First-principles data

Compound; Symmetry; Case; Method; Remark; Ionization energy [eV]
Hf3S3Se2Te; Cm; sheet, 1 layer; LDA; doubtful; 5.32
Cd3SSeTe; Cc, no. 9; (010) surface, d_slab = 11.3 Å; HSE06; -; 6.07
NaBGeO4; I-4; (100) surface, 9.6 Å film; HSE06; -; 7.43
TiS3; Cmcm; sheet, 3 layers; revTPSS; -; 5.28
ordered Mg0.5Zn0.5S0.75Te0.25; Cm, no. 8; (010) surface, d_slab = 10.0 Å; HSE06; -; 6.38
SnTeS4; Pmn21; sheet, 4 layers; HISS; -; 6.47
Hf2S5SeTi; -; atomically thin sheet; HSEsol; -; 6.60
AuSiY; P6_3mc, no. 186; (11-20) surface, d_slab = 4.3 Å; HISS+SOC; -; 4.50
BrF3RbSb; P-1, no. 2; (010) surface, d_slab = 20.4 Å; HSE06; -; 6.59
ordered In0.25Al0.75Sb; Cm, no. 8; (010) surface, d_slab = 11.1 Å; PBEsol; -; 4.80
F6NiSr; R-3m, no. 166; (11-20) surface, d_slab = 7.1 Å; r2SCAN+rVV10; -; 9.42
ordered In0.8Al0.2P; I-4m2, no. 119; (100) surface, d_slab = 8.2 Å; PBEsol; -; 5.29
CGeSi2; Fmm2, no. 42; (110) surface, d_slab = 6.5 Å; HSE06; -; 5.07
Rb2ZrCl2I4; C2/m; (001) surface, 19.2 Å film; MS0; -; 5.80
CsRbCd2P2; P-3m1; (11-20) surface, 6.6 Å film; PBEsol; -; 3.70
K2GeF6; Fm-3m; (110) surface, 11.6 Å film; r²SCAN; -; 9.07